We ran r2SCAN+D3(BJ) on Ta2Te3 in No. 12 (-1.5% uniaxial deformation along [010], cell otherwise fixed) and found that its computed energy band gap is 0.00 eV.
When C2HfSi in No. 160 (+2.25% [0001] uniaxial strain) is calculated with TPSS, the computed energy band gap is 0.65 eV.
We ran AM05 on GaSiTi6 in No. 187 and found that its computed energy band gap is 0.00 eV.
We ran DFT-r2SCAN on C3GeSi2 in No. 156 and found that its computed energy band gap is 0.00 eV.
When Mo5Ta3 in No. 44 (at a pressure of 4 GPa) is calculated with r2SCAN+rVV10, the computed energy band gap is 0.00 eV.
When TaTi2Se4Te2 in P3m1 is calculated with rMS-RPBEl, the computed energy band gap is 0.00 eV.
When nickel monogermanide in No. 12 (under biaxial strain of +0.5% in the (001) plane) is calculated with DFT (LDA), the computed energy band gap is 0.00 eV.
As measured, La2SiO5 (P21/c) has an optical gap of 4.94 eV (undoped, indirect-allowed Tauc plot, diffuse reflectance). When lanthanum monosilicate in No. 15 (under biaxial strain of +1.5% in the (001) plane) is calculated with HSE12s, the computed energy band gap is 5.77 eV.
We ran DFT-HSE06 on C2Nb2Ta in No. 15 and found that its computed energy band gap is 0.00 eV.
We ran DFT-PBEsol on Sr2RhPtSi2 in P-4m2 and found that its computed energy band gap is 0.00 eV.
We ran optB88-vdW on C8H6ClN in P-1 and found that its computed energy band gap is 3.59 eV.
We ran revPBE0 on As4S3Se2 in No. 15 and found that its computed energy band gap is 2.09 eV.
When CoIr2Zr in No. 123 (under biaxial strain of -3.6% in the (100) plane) is calculated with DFT-HSE06, the computed energy band gap is 0.00 eV.
We ran DFT-HSE06 on CdHgSTe in No. 160 (under biaxial strain of -2% in the (0001) plane) and found that its computed energy band gap is 0.00 eV.
We ran HISS on Sr6IrO in P-31m (-0.8% uniaxial strain along [0001]) and found that its computed energy band gap is 0.00 eV.
When La2NiO6V in No. 148 is calculated with DFT-r2SCAN (remark: not the ground state), the computed energy band gap is 0.60 eV.